Au2MgCa(11-20) slab (R-3m), 7.0 Å thick film by mBEEF => computed bandgap 0.00 eV
Y2PTe (P6_3/mmc) by PBEsol => bulk modulus B0 80 GPa